Simulation summary

| Crystal | Case | Functional | Remark | Result |
|---|---|---|---|---|
| am-HfO2 with a surface OH concentration of 6.7 per nm² | O atom (bonded to C; one of 2 alike) of intact adsorbed Co(CO)3(NO), coverage = 0.84/nm2 | r²SCAN ΔSCF on r²SCAN+rVV10 geometries | not checked against measurements; one small patch, and a learned potential made the glass | initial-state component of the O 1s binding energy shift with respect to O bound to C in gaseous Co(CO)3(NO) 0.12 eV |
| hydroxylated hexagonal La2O3(0001), with 10.0 OH per nm² | surface O atom (bonded to 2 La, and to Zr of the adsorbate; 0.2 Å below the adsorbate-free surface's top heavy atom) beside the adsorbed product of the step O-H* + Zr(NEtMe)4 → O-Zr(NEtMe)3* + HNEtMe, coverage 0.83 per nm² | r²SCAN ΔSCF on r²SCAN+rVV10 geometries | its lab check passed, but had no case like this; one of several forms of this termination; the surface is metastable, as it has a lower form; the substrate's O line converged slowly; the product may have lower forms | initial-state component of the O 1s binding energy shift with respect to the substrate line 0.45 eV |
| OH-terminated bixbyite In2O3(111) with a bridging OH density of 3.4 nm⁻² | O atom (in C2H6InO3; bonded to 2 O) of the adsorbed product of the step O-InMe2* + O3 → O-InMe(CH2-OOOH)* (earlier: InMe3 binds at O-H and loses Me as CH4), coverage = 0.56/nm2 | r²SCAN ΔSCF on r²SCAN+rVV10 geometries | its lab check passed, but had no case like this; the product may have lower forms | initial-state component of the O 1s binding energy shift with respect to the substrate line 4.73 eV |